Task: estimate the v2-sregTM result for Co7Al (Fm-3m) (+1.6% biaxial strain in the (001) plane).
Answer: theoretical electronic band gap 0.0 eV

Q: What does MACE-MPA-0 (machine-learned potential) give for HfZr2O6 (#164)?
A: The mean atomic volume is 11 Å³/atom.